Ru3Ni2 (R-3m) by MACE-MPA-0 (machine-learned potential) (remark: without LO-TO splitting) → highest zone-center phonon 238 cm⁻¹
Ba3CaHf2O8 (P-3m1) by DFT-PBEsol (remark: doubtful: two programs disagree under PBEsol; without LO-TO splitting) → highest zone-center phonon 802 cm⁻¹
CTe2 (carbon ditelluride) (P42/mnm), under an applied pressure of 2 GPa by rVV10 (remark: without LO-TO splitting) → highest zone-center phonon 1047 cm⁻¹
AgHF2 (P63/mmc) by SevenNet-0 (machine-learned potential) (remark: without LO-TO splitting) → highest zone-center phonon 1527 cm⁻¹
MgHfZn (P4/nmm) by PET-OMat-S (machine-learned potential) (remark: without LO-TO splitting) → highest zone-center phonon 250 cm⁻¹
GaTiBr6 (R-3) by DFT (LDA) (remark: without LO-TO splitting) → highest zone-center phonon 237 cm⁻¹
C24H12 (coronene) (P21/c) by HSE06+D3(BJ) (remark: without LO-TO splitting) → highest zone-center phonon 3226 cm⁻¹
Mo5Mn4Nb (P4/mmm) by PET-OMat-S (machine-learned potential) (remark: without LO-TO splitting) → highest zone-center phonon 244 cm⁻¹
AlWV2 (P42/mmc) by PET-OMat-S (machine-learned potential) (remark: without LO-TO splitting) → highest zone-center phonon 384 cm⁻¹
Hf3Al (Pm-3n) by AM05 (remark: without LO-TO splitting) → highest zone-center phonon 254 cm⁻¹
Mo5NbTa6 (Immm) by DFT-PBEsol (remark: without LO-TO splitting) → highest zone-center phonon 234 cm⁻¹
MgCu2SiS2Se2 (C2) by DFT (r2SCAN) (remark: without LO-TO splitting) → highest zone-center phonon 485 cm⁻¹
K2O (dipotassium oxide) (R-3m) by MACE-MPA-0+D3(BJ) (machine-learned potential) (remark: without LO-TO splitting) → highest zone-center phonon 291 cm⁻¹
AlCuTi2 (Pmmm) by PET-OMat-S (machine-learned potential) (remark: without LO-TO splitting) → highest zone-center phonon 329 cm⁻¹
Co2Ag2Cu3 (R3m) by PET-OMat-S (machine-learned potential) (remark: without LO-TO splitting) → highest zone-center phonon 256 cm⁻¹
SnFeLaPbO6 (Pc) by PET-OMat-S (machine-learned potential) (remark: not the ground state; without LO-TO splitting) → highest zone-center phonon 634 cm⁻¹